Computed values

Formula & Symmetry & System & Method & Result \\
\hline
rhombohedral lithium niobium oxide (Li$_{7}$NbO$_{6}$) & #146 & - & HSE06 & κ$_{L}$ along the highest-κ$_{L}$ direction (BTE, HSE06, 300 K) 4.22 W/m·K \\
tetragonal La$_{10}$Se$_{9}$S$_{10}$ & #81 & temperature: 300 & HSE06 & κ$_{L}$ along the highest-κ$_{L}$ direction (BTE, HSE06, 300 K) 1.93 W/m·K; mean phonon thermal conductivity κ$_{ph}$ at room temperature for isotopically pure material (Boltzmann transport, HSE06) 1.85 W/m·K; τ$_{4ph}$⁻¹/τ$_{tot}$⁻¹ for heat-carrying phonons at room temperature (HSE06, Boltzmann equation) 3.1 %; phonon mean free path at which the normalized cumulative κ$_{L}$ reaches 0.5 (BTE with HSE06, T = 300 K) 43.8 nm; HSE06 lattice thermal conductivity in the a direction at room temperature from the phonon BTE 1.79 W/m·K; bb component of the lattice thermal conductivity tensor at room temperature (BTE with HSE06 force constants) 1.79 W/m·K \\
rhombohedral AgAlBe3O5 & #160 & temperature: 300 & HSE06 & κ$_{L}$ along the highest-κ$_{L}$ direction (BTE, HSE06, 300 K) 86.90 W/m·K; mean phonon thermal conductivity κ$_{ph}$ at room temperature for isotopically pure material (Boltzmann transport, HSE06) 63.57 W/m·K; τ$_{4ph}$⁻¹/τ$_{tot}$⁻¹ for heat-carrying phonons at room temperature (HSE06, Boltzmann equation) 6.0 %; phonon mean free path at which the normalized cumulative κ$_{L}$ reaches 0.5 (BTE with HSE06, T = 300 K) 38.3 nm; HSE06 lattice thermal conductivity in the a direction at room temperature from the phonon BTE 86.90 W/m·K; bb component of the lattice thermal conductivity tensor at room temperature (BTE with HSE06 force constants) 86.90 W/m·K \\
ScSbO4 & Cmmm & temperature: 300 & HSE06 & κ$_{L}$ along the highest-κ$_{L}$ direction (BTE, HSE06, 300 K) 52.86 W/m·K; mean phonon thermal conductivity κ$_{ph}$ at room temperature for isotopically pure material (Boltzmann transport, HSE06) 34.42 W/m·K; τ$_{4ph}$⁻¹/τ$_{tot}$⁻¹ for heat-carrying phonons at room temperature (HSE06, Boltzmann equation) 3.0 %; phonon mean free path at which the normalized cumulative κ$_{L}$ reaches 0.5 (BTE with HSE06, T = 300 K) 62.1 nm; HSE06 lattice thermal conductivity in the a direction at room temperature from the phonon BTE 30.90 W/m·K; bb component of the lattice thermal conductivity tensor at room temperature (BTE with HSE06 force constants) 18.91 W/m·K \\